{"formula": "hydroxyl-covered monoclinic HfO2(-111) with OH densities of 2.3 nm⁻² (terminal) and 2.3 nm⁻² (bridging)", "case": "surface Hf atom (bonded to 6 O, and to O of the adsorbate; 1.8 Å below the adsorbate-free surface's top heavy atom) beside intact adsorbed iPrOH, areal coverage of 0.76 per square nanometer", "xc": "HSE06 ΔSCF on r²SCAN+rVV10 geometries", "remark": "its lab check passed, but had no case like this; less sure for a transition metal in a compound", "core-level Hf 4f7/2 binding-energy shift (relative to the substrate's own line) [eV]": 0.18}